At the PBEsol level, a two-dimensional (2D) nanosheet of NiO8F2 shows a work function of 7.09 eV.